stannite Cu2HgGeS4 in I-42m, tetragonal, under uniaxial strain of -2% in the [100] direction
functional: r²SCAN+D3(BJ)+SOC
theoretical energy band gap: 0.39 eV
measured: unstrained Cu2HgGeS4 (high-temperature orthorhombic, Pmn21): band gap 1.6 eV